{"compound": "In2CrMnO6", "space_group": "P1", "method": "MGGAC", "maximum site-projected spin moment [μB]": 3.773}